Calculated properties

At the HSE06 on r2SCAN geometries level, a Zn atom (bonded to 5 O; 2.95 Å from the defect) at interstitial H (charge -1; as a hydroxyl; nearest metals Zn at 2.4 Å, Ga at 2.5 Å, In at 2.6 Å, In at 2.7 Å and Zn at 3.0 Å) in a-InGaZnO$_{4}$ model prepared by cooling at 3 K/ps (remark: such values missed their lab check; a learned potential made the glass; it may ionize in a larger cell; metals trap two of the electrons, and in HSE06 such forms are almost never as stable as charge +1; includes a lasting rearrangement of the glass) shows a C_Q (e²qQ/h) of ⁶⁷Zn of -28.7 MHz.
At the r2SCAN meta-GGA level, a Zn atom (bonded to 4 O; 3.32 Å from the defect) at an O vacancy holding one H (charge +1; as H on metal; the missing O was bonded to 1 In and 4 Zn; nearest metals Zn at 1.8 Å, Zn at 2.2 Å, In at 2.2 Å, Zn at 2.6 Å and Zn at 2.7 Å) in amorphous In-Zn oxide (In:Zn = 1:5) (remark: such values missed their lab check; a learned potential made the glass) shows a C_Q (e²qQ/h) of ⁶⁷Zn of -10.0 MHz and an electric field gradient asymmetry parameter of 0.89.
At the r2SCAN meta-GGA level, a Zn atom (bonded to 4 O at 1.95 to 2.04 Å) in amorphous indium gallium zinc oxide with an atomic ratio of In:Ga:Zn = 1:1:4 (quenched sample no. 3, free of defects) (remark: such values missed their lab check; a learned potential made the glass) shows a C_Q (e²qQ/h) of ⁶⁷Zn of -17.1 MHz and an electric field gradient asymmetry parameter of 0.55.
According to LAK on r2SCAN geometries, a Zn atom (bonded to 2 O and 1 H; to 3 O without the defect; 1.75 Å from the defect) at an O vacancy holding one H (charge -1; as H on metal; the missing O was bonded to 4 Zn; nearest metals Zn at 1.8 Å, Zn at 1.8 Å, Zn at 2.2 Å, Zn at 2.7 Å and Zn at 3.3 Å) in amorphous Ga-Zn-O with Ga:Zn = 1:5 (remark: such values missed their lab check; a learned potential made the glass; metals trap two of the electrons, and in HSE06 such forms are almost never as stable as charge +1; the sign means little, as η is near 1) has a C_Q (e²qQ/h) of ⁶⁷Zn of -44.1 MHz.